{"formula": "the aqueous equilibrium [MoO3(OH)]⁻ ⇌ [MoO4]²⁻ + H⁺", "xc": "DLPNO-CCSD(T)/CBS//B3LYP-D4 plus ωB97M-V/SMD solvation with no outer waters and a literature proton hydration energy", "remark": "the same calculation in ωB97M-V/SMD missed its lab check; the method's mean absolute error on like measurements is 4.4 log units", "pKa at 25 °C": 12.2}
{"formula": "N-substituted O site in an a-Al2O3 stack with TiN(001) electrodes on both sides and 5.2 more O per square nanometre", "case": "1.9 Å from the electrode's outer plane at interface 1, at a site bonded to 2 Al + 1 Ti, 8.6×10¹³ per cm²", "xc": "r²SCAN", "remark": "one site in one model; only its sign was checked against measurements", "shift of the electron barrier (positive if the effective work function rises) [eV]": 0.04}
{"formula": "hydroxylated bixbyite In2O3(111) (3.4 bridging OH/nm²) after adsorption of 1.1 HF/nm²", "case": "1.78 nm² cell", "xc": "HSE06//r2SCAN+rVV10", "remark": "a rebuilt layer, which a real surface needn't reach", "shift of the vacuum level from the unmodified surface (against the potential deep in the slab) [eV]": 0.65}
{"formula": "Si3N4 on the polar faces of GaN", "case": "Si atom (bonded to 4 N at 1.71 to 1.77 Å; 5.1 Å into the amorphous Si3N4 from the interface at the N face (000-1) of GaN) in a stack", "xc": "HSE06 ΔSCF", "remark": "atoms' shifts narrowly missed their lab check; one small model of the interface; the frozen core made Si's shifts 12% too large in test molecules", "core-level Si 2p binding-energy shift (relative to the mean line inside the amorphous Si3N4) [eV]": 0.03}
{"formula": "the reaction acac* → CH3C(CH)O* + CH3CO* on Si-terminated CoSi2(111)", "case": "acac: acetylacetonate", "xc": "rev-vdW-DF2", "remark": "not checked against measurements", "reaction energy (each species adsorbed separately) [eV]": -0.50}
{"formula": "gas-phase reaction HfCpCl3 + C6H5OH → Hf(OC6H5)Cl3 + CpH", "case": "second reactant: a molecular model of a phenolic hydroxyl; surface modeled: an oxidised carbon mask, or a resist", "xc": "ωB97X-D3(BJ)", "reaction entropy at 298 K and 1 bar [J/(mol K)]": 19.5, "zero-point contribution to the reaction enthalpy [kJ/mol]": -6.4}
{"formula": "aqueous cleavage of the Si-H bond of Si(SiH3)(NH2)(OH)-H (a cluster model of silicon with nitrogen) by HF", "case": "3 further explicit waters, etchant at 1 mol/L, associative path", "xc": "r2SCAN-D4/SMD//B3LYP-D4", "remark": "this method missed its lab check", "Gibbs energy of the reactant complex relative to the separated reactants (25 °C) [kJ/mol]": 0.7, "Gibbs energy of the first transition state relative to the separated reactants (Si-F forms and Si-O forms, 25 °C) [kJ/mol]": 43.6, "Gibbs energy of the intermediate relative to the separated reactants (adduct, 25 °C) [kJ/mol]": 3.9, "Gibbs energy of the second transition state relative to the separated reactants (Si-H breaks and 3 H transfers, 25 °C) [kJ/mol]": 36.0, "Gibbs energy of the product complex relative to the separated reactants (25 °C) [kJ/mol]": -128.4}
{"formula": "rhombohedral iridium(III) fluoride", "sg": "R-3c", "xc": "RPBE//rev-vdW-DF2", "remark": "not checked against measurements", "harmonic enthalpy of formation at 298 K (from solid Ir and F2 gas at 1 bar) [eV/atom]": -1.130}